* In2BN3 in Cmc21: PET-MAD-S 1.6 (machine-learned potential) transverse acoustic velocity vT in polycrystalline form 3.764 km/s, Debye temperature from elastic constants 557.0 K
* MoW2HfN4 in Pm: PET-OMat-S (machine-learned potential) transverse acoustic velocity vT in polycrystalline form 3.610 km/s, Debye temperature from elastic constants 544.0 K
* PbGe2Si9C12 in P3m1: PET-MAD-S 1.6 (machine-learned potential) transverse acoustic velocity vT in polycrystalline form 5.865 km/s, Debye temperature from elastic constants 860.2 K
* TiSiO4 in Cmmm: DFT (PBEsol) transverse acoustic velocity vT in polycrystalline form 5.916 km/s, Debye temperature from elastic constants 935.0 K
* L12 PdCo3: SevenNet-0 (machine-learned potential) transverse acoustic velocity vT in polycrystalline form 2.403 km/s, Debye temperature from elastic constants 350.6 K
* Y3Sb2As in Immm: SevenNet-l3i5 (machine-learned potential) transverse acoustic velocity vT in polycrystalline form 2.324 km/s, Debye temperature from elastic constants 253.3 K
* Sn3SiGe4 in P-43m: GFN1-xTB (tight binding) transverse acoustic velocity vT in polycrystalline form 2.141 km/s, Debye temperature from elastic constants 239.7 K
* Ca2Pd3AuSi4 in C222: PET-MAD-S 1.6 (machine-learned potential) transverse acoustic velocity vT in polycrystalline form 2.534 km/s, Debye temperature from elastic constants 324.1 K
* Ga4As3P in P-43m: GFN1-xTB (tight binding) transverse acoustic velocity vT in polycrystalline form 2.561 km/s, Debye temperature from elastic constants 296.2 K
* Hf2TiSnO8 in Immm: SevenNet-0+D3(BJ) (machine-learned potential) transverse acoustic velocity vT in polycrystalline form 3.423 km/s, Debye temperature from elastic constants 497.4 K
* Ga3AlZnCdO8 in R3m: MACE-MPA-0 (machine-learned potential) transverse acoustic velocity vT in polycrystalline form 3.333 km/s, Debye temperature from elastic constants 498.6 K
* YMn6Sn5Ge in P-6m2: MACE-MPA-0 (machine-learned potential) transverse acoustic velocity vT in polycrystalline form 2.775 km/s, Debye temperature from elastic constants 347.9 K
* SnSi2Ge in Fmm2: PET-OMAD-S (machine-learned potential) transverse acoustic velocity vT in polycrystalline form 2.621 km/s, Debye temperature from elastic constants 297.2 K
* Ti2ZrNbSi8 in Cm: SevenNet-l3i5 (machine-learned potential) transverse acoustic velocity vT in polycrystalline form 3.948 km/s, Debye temperature from elastic constants 530.6 K
* RbCsGeF6 in F-43m: SevenNet-0 (machine-learned potential) transverse acoustic velocity vT in polycrystalline form 1.252 km/s, Debye temperature from elastic constants 153.4 K
* CaMg3H8 in Immm: r2SCAN meta-GGA transverse acoustic velocity vT in polycrystalline form 4.222 km/s, Debye temperature from elastic constants 623.1 K